DFT results

Crystal  Case  Theory  Remark  Result
4H-polytype SiC(000-1) with a single H on each top C atom, after it has adsorbed 1.0 HF per nm²  removal of one surface atom as SiF(g), 0.98 nm² supercell  r2SCAN+rVV10  not checked against measurements; a rebuilt layer, which a real surface needn't reach; an upper bound; on the hexagonally stacked one of this polytype's two terraces  removal energy (at the easiest site found, with any ligands taken from the surface) 9.10 eV
self-trapped holes (a peroxide at charge +2) in amorphous In-Ga oxide (In:Ga = 1:5)  mean value for sites at the upper valence band edge, Fermi level at Ec, measured from the defect-free film  DFT-HSE06  a learned potential made the glass; not checked against measurements, and a related check on crystals missed  formation energy (charge +2) 4.23 eV